At the r2SCAN meta-GGA level, an interstitial H atom (H_i) in SrHfO3 in Pnma, orthorhombic shows a binding energy of one added H atom of -2.93 eV, a volume that one added H atom takes up of 3.1 Å³ and a change of the cell's net moment with one H atom added of 1 μB. According to r2SCAN meta-GGA, interstitial H in UNiSi in Pnma has a binding energy of one added H atom of -0.28 eV, a volume that one added H atom takes up of 10.1 Å³ and a change of the cell's net moment with one H atom added of 0.08 μB. At the r2SCAN meta-GGA level, an interstitial H atom (H_i) in VP4 in C2/c, monoclinic shows a binding energy of one added H atom of -0.56 eV, a volume that one added H atom takes up of -0.9 Å³ and a change of the cell's net moment with one H atom added of 1 μB. According to r2SCAN meta-GGA, an interstitial H atom (H_i) in Y2Ni5Cu5 in Pmmm, orthorhombic has a binding energy of one added H atom of 0.27 eV, a volume that one added H atom takes up of 2.1 Å³ and a change of the cell's net moment with one H atom added of 0.00 μB. According to r2SCAN meta-GGA, an interstitial H atom (H_i) in low tridymite (SiO2) in Cc, monoclinic has a binding energy of one added H atom of -2.27 eV, a volume that one added H atom takes up of 5.0 Å³ and a change of the cell's net moment with one H atom added of 1 μB. According to MS2, interstitial H in ScAu4 in I4/m (remark: in a cell of 10 atoms) has a binding energy of one added H atom of -0.76 eV and a volume that one added H atom takes up of 3.2 Å³. According to r2SCAN meta-GGA, interstitial H in Pd2Si in P-62m has a binding energy of one added H atom of -0.64 eV, a volume that one added H atom takes up of 4.8 Å³ and a change of the cell's net moment with one H atom added of 0.00 μB. At the r2SCAN meta-GGA level, an interstitial H atom (H_i) in Ti4GeSi7 in I2_12_12_1, orthorhombic shows a binding energy of one added H atom of -0.48 eV, a volume that one added H atom takes up of 2.3 Å³ and a change of the cell's net moment with one H atom added of 0.00 μB. According to r²SCAN+rVV10, interstitial H in BaPt2 in Fd-3m has a binding energy of one added H atom of -0.29 eV, a volume that one added H atom takes up of 7.1 Å³ and a change of the cell's net moment with one H atom added of 0.00 μB. At the r2SCAN meta-GGA level, an interstitial H atom (H_i) in HfTi2N4 in Cmcm, orthorhombic shows a binding energy of one added H atom of 0.38 eV, a volume that one added H atom takes up of 2.4 Å³ and a change of the cell's net moment with one H atom added of 0.00 μB. According to r2SCAN meta-GGA, interstitial H in Ti3Nb13 in Amm2 has a binding energy of one added H atom of 0.73 eV, a volume that one added H atom takes up of 2.8 Å³ and a change of the cell's net moment with one H atom added of 0.00 μB. At the r2SCAN meta-GGA level, an interstitial H atom (H_i) in C40 TaSi2 in P6_422, hexagonal shows a binding energy of one added H atom of -1.01 eV, a volume that one added H atom takes up of 2.5 Å³ and a change of the cell's net moment with one H atom added of 0.00 μB. At the r2SCAN meta-GGA level, an interstitial H atom (H_i) in CrB-type YSi shows a binding energy of one added H atom of 0.50 eV, a volume that one added H atom takes up of 0.5 Å³ and a change of the cell's net moment with one H atom added of 0.00 μB. At the r²SCAN+rVV10 level, an interstitial H atom (H_i) in Hg3ZnSe4 in I-42m, tetragonal shows a binding energy of one added H atom of -1.03 eV, a volume that one added H atom takes up of 21.4 Å³ and a change of the cell's net moment with one H atom added of 0.00 μB. According to r2SCAN meta-GGA, interstitial H in LaMg6Sn2 in C2/m has a binding energy of one added H atom of 0.06 eV and a volume that one added H atom takes up of 6.2 Å³. At the r2SCAN meta-GGA level, interstitial H in antiperovskite Sc3InN in Pm-3m shows a binding energy of one added H atom of -0.27 eV, a volume that one added H atom takes up of 1.0 Å³ and a change of the cell's net moment with one H atom added of 0.00 μB. At the r2SCAN meta-GGA level, interstitial H in SmMnB4 in Pbam (remark: 4f moments left out) shows a binding energy of one added H atom of -0.80 eV, a volume that one added H atom takes up of 2.9 Å³ and a change of the cell's net moment with one H atom added of 0.04 μB. At the r2SCAN meta-GGA level, interstitial H in BaPd4B in Pnma shows a binding energy of one added H atom of 0.12 eV, a volume that one added H atom takes up of 5.0 Å³ and a change of the cell's net moment with one H atom added of 0.00 μB. At the r2SCAN meta-GGA level, an interstitial H atom (H_i) in U2Ni2Sn in P4/mbm, tetragonal shows a binding energy of one added H atom of 0.37 eV, a volume that one added H atom takes up of 3.2 Å³ and a change of the cell's net moment with one H atom added of 0.10 μB. According to r2SCAN meta-GGA, an interstitial H atom (H_i) in HfZr4N5 in I4/m, tetragonal has a binding energy of one added H atom of -1.29 eV, a volume that one added H atom takes up of 3.0 Å³ and a change of the cell's net moment with one H atom added of 0.00 μB. At the r2SCAN meta-GGA level, an interstitial H atom (H_i) in YPdTl in P-62m, hexagonal shows a binding energy of one added H atom of 0.44 eV, a volume that one added H atom takes up of 3.4 Å³ and a change of the cell's net moment with one H atom added of 0.00 μB. According to r2SCAN meta-GGA, interstitial H in DyPdTl in P-62m (remark: 4f moments left out) has a binding energy of one added H atom of 0.39 eV, a volume that one added H atom takes up of 3.3 Å³ and a change of the cell's net moment with one H atom added of 0.00 μB. At the r2SCAN meta-GGA level, interstitial H in Ni6AlTe2 in I4mm shows a binding energy of one added H atom of -0.12 eV, a volume that one added H atom takes up of 1.3 Å³ and a change of the cell's net moment with one H atom added of 0.00 μB. According to r2SCAN meta-GGA, an interstitial H atom (H_i) in Zr5RuSb2 in I4/mcm, tetragonal has a binding energy of one added H atom of 1.21 eV, a volume that one added H atom takes up of -1.0 Å³ and a change of the cell's net moment with one H atom added of 0.00 μB. At the r2SCAN meta-GGA level, interstitial H in Ta4GaC3 in P63/mmc shows a binding energy of one added H atom of -0.84 eV, a volume that one added H atom takes up of 1.6 Å³ and a change of the cell's net moment with one H atom added of 0.00 μB. At the r2SCAN meta-GGA level, an interstitial H atom (H_i) in HfPd9Sn2 in P4/mmm, tetragonal shows a binding energy of one added H atom of 0.03 eV, a volume that one added H atom takes up of 1.9 Å³ and a change of the cell's net moment with one H atom added of 0.00 μB. At the r²SCAN+rVV10 level, an interstitial H atom (H_i) in La2Co in C2/m, monoclinic shows a binding energy of one added H atom of 0.84 eV, a volume that one added H atom takes up of -1.5 Å³ and a change of the cell's net moment with one H atom added of 0.00 μB. According to OFR2, an interstitial H atom (H_i) in Pd21Pb2P6 in Fm-3m, cubic (remark: in a cell of 29 atoms) has a binding energy of one added H atom of -0.32 eV and a volume that one added H atom takes up of 3.9 Å³. According to r2SCAN meta-GGA, an interstitial H atom (H_i) in Pt2Mo-type MoNi2 in Immm, orthorhombic has a binding energy of one added H atom of -0.17 eV, a volume that one added H atom takes up of 2.3 Å³ and a change of the cell's net moment with one H atom added of 0.00 μB. According to r²SCAN+rVV10, interstitial H in LaPdSb in P63/mmc has a binding energy of one added H atom of -0.03 eV, a volume that one added H atom takes up of 3.1 Å³ and a change of the cell's net moment with one H atom added of 0.00 μB. At the r2SCAN meta-GGA level, interstitial H in La3Ni2Cu3 in Cmcm shows a binding energy of one added H atom of 0.62 eV, a volume that one added H atom takes up of 0.6 Å³ and a change of the cell's net moment with one H atom added of 0.00 μB. According to r2SCAN meta-GGA, an interstitial H atom (H_i) in Ta11V4 in P4_2/mnm, tetragonal has a binding energy of one added H atom of 0.55 eV, a volume that one added H atom takes up of 2.3 Å³ and a change of the cell's net moment with one H atom added of 0.00 μB.